Computed values

We ran rev-vdW-DF2 on Ge2Si5C5 [P3m1, trigonal] and found that its enthalpy of formation is 0.51 eV/atom.